{"compound": "Zr6CoCl15", "space_group": "Im-3m", "system": "neutral Cl vacancy (site 1 of 2), 44-atom cell", "method": "r2SCAN meta-GGA", "net magnetic moment of the simulation cell (spin only) [μB]": 1, "maximum site-projected spin moment [μB]": 0.574}
{"compound": "NiVGe (1 0 0) surface", "space_group": "#11", "system": "slab thickness = 10.9 Å", "method": "DFT (PBEsol)", "E_surf [J/m²]": 1.91}
{"compound": "ZrV2Te6", "space_group": "C2/m", "method": "DFT-LDA", "remark": "doubtful: it includes the strain energy of another functional's geometry", "E_form [eV atom⁻¹]": -0.44}
{"compound": "Ti4HfN5 (1 1 0) surface", "space_group": "#139", "system": "slab thickness = 4.3 Å", "method": "HSE06 hybrid DFT", "WF [eV]": 2.40}